DFT results

[HSE06 on r2SCAN geometries] InGaZnO4 in the amorphous phase, O atom (bonded to 1 Ga and 2 Zn at 1.86 to 2.06 Å), no defects, quench #4 (remark: such values missed their lab check; a learned potential made the glass): ¹⁷O quadrupolar coupling constant C_Q = 3.43 MHz